First-principles data

With PET-MAD-S 1.6 (machine-learned potential), we obtain for tetragonal Ti₂Nb₃Ru₅ (P4/mmm, #123) ([001]–[110] shear strain: +4.5%) an E(ε) − E(0) of 6.754 meV per atom and a τ_shear of 3.104 GPa.